DFT results

compound & system & theory & remark & σ_ion (total, electron impact, 70 eV) [Å²] & σ_ion (total, electron impact, 100 eV) [Å²] & σ_ion (total, electron impact, 200 eV) [Å²] & σ_ion (total, electron impact, 500 eV) [Å²] & σ_ion (total, electron impact, 1000 eV) [Å²] \\
\hline
gaseous TaCl5(PMe3) & name: pentachloro(trimethylphosphine)tantalum & binary-encounter-Bethe (BEB) theory on Hartree-Fock orbitals with an ωB97M-V threshold & not checked against measurements; Hartree-Fock's electronic state may differ from DFT's & 30.2 & 29.2 & 22.8 & 13.2 & 7.94 \\
gaseous SnHEt & name: ethylhydridotin & binary-encounter-Bethe (BEB) theory on Hartree-Fock orbitals with an ωB97M-V threshold & not checked against measurements & 10.7 & 9.95 & 7.43 & 4.16 & 2.48 \\
gaseous OsH4 & name: osmium tetrahydride & binary-encounter-Bethe (BEB) theory on Hartree-Fock orbitals with an ωB97M-V threshold & not checked against measurements; Hartree-Fock's electronic state may differ from DFT's & 8.18 & 7.82 & 6.12 & 3.57 & 2.16 \\
gaseous Fe(PF3)3 & name: tris(trifluorophosphine)iron & binary-encounter-Bethe (BEB) theory on Hartree-Fock orbitals with an ωB97M-V threshold & not checked against measurements; Hartree-Fock's electronic state may differ from DFT's & 16.0 & 17.3 & 16.2 & 10.9 & 6.97 \\
gaseous Zr(allyl)Cl3 & name: (allyl)trichlorozirconium & binary-encounter-Bethe (BEB) theory on Hartree-Fock orbitals with an ωB97M-V threshold & not checked against measurements; Hartree-Fock's electronic state may differ from DFT's & 19.6 & 19.0 & 14.9 & 8.68 & 5.24 \\
gaseous GeFI & name: fluoroiodogermylene & binary-encounter-Bethe (BEB) theory on Hartree-Fock orbitals with an ωB97M-V threshold & not checked against measurements & 9.17 & 8.60 & 6.54 & 3.74 & 2.25 \\
gaseous Ru(acac)(CO)2 & name: (acetylacetonato)dicarbonylruthenium & binary-encounter-Bethe (BEB) theory on Hartree-Fock orbitals with an ωB97M-V threshold & not checked against measurements; Hartree-Fock's electronic state may differ from DFT's & 23.1 & 23.4 & 19.6 & 12.0 & 7.43 \\
gaseous SiH3(NC4H8) & name: (pyrrolidino)silane & binary-encounter-Bethe (BEB) theory on Hartree-Fock orbitals with an ωB97M-V threshold & not checked against measurements & 16.1 & 15.6 & 12.2 & 7.12 & 4.29 \\